Calculated properties

clean Si(001)-(2×1) surface, band of the antisymmetric Ge-H stretch of GeH2 bonded to Ge (one mode per cell) at the reacting site after the step Ge2H6(g) → Ge2H5* + H* (at neighbouring atoms of two dimers in one row (bare Si and bare Si)), 2.4 nm² surface cell | PBEsol (remark: the product may have lower forms) | average length of the bonds undergoing the stretching vibration 1.534 Å
a-SiO₂ terminated by OH at an areal density of 4.1 nm⁻², band of the O-H stretch of weakly hydrogen-bonded OH bonded to Si (one mode per cell) at the reacting site after the step O-H* + Si(nPr)Cl3 → O-Si(nPr)Cl2* + HCl, 1.5 nm² surface cell | rev-vdW-DF2 (remark: one small patch, and a learned potential made the glass; the product may have lower forms) | average length of the bonds undergoing the stretching vibration 0.980 Å